Simulation summary

Nb2Co3Zn2 (#166), (0001) surface, 6.3 Å thick | r²SCAN | magnetic moment per atom: 0.10 μB/atom